Computed values

Al substituting for Sn (4-fold site) in Ca2Pt4ZnSn3 (space group C222) (1 in 9) was studied in PBEsol (remark: doubtful: the cells may differ in a second way, such as a distortion that only some of them made, so their differences needn't come from the stated change), where its change in volume per atom equals -1.942 %.

Within r2SCAN+rVV10, Sc_{Pt} in 1T-platinum disulfide (space group P-3m1) (1 in every 9 substituted) (remark: doubtful: the k-mesh, or the interpolation on it, may be too coarse) is found to have a change in volume per atom of 2.153 %.

Within HSE06, O_{F} in F6 Hg1 Rb1 Sc1 (space group P312) (dopant: O, 16.7%) is found to have a change in volume per atom of 2.224 %.

Within PBEsol, Ti substituting for Yb in YbCo2 (space group Fd-3m) (12.5% Ti) is found to have a change in volume per atom of -2.158 %.

Within r2SCAN, Sr substituting for Cs in Cs2ThBr5I (space group I4mm) (1 in 8) is found to have a change in volume per atom of 0.379 %.

Within r2SCAN, F_{O} in cupric oxide (space group P4_2/mmc) (dopant: F, 25%) (remark: doubtful) is found to have a change in volume per atom of 4.367 %.

Within rVV10, Bi_{Ta} (site 1 of 2) in Cr1 Se4 Ta2 Te2 (space group P3m1) (1 in every 8 substituted) (remark: doubtful) is found to have a change in volume per atom of 5.358 %.

Within PBEsol, a Zn dopant on a B site in high-pressure Ama2 lithium tetrahydroborate (1 out of 8) (remark: doubtful) is found to have a change in volume per atom of 4.040 %.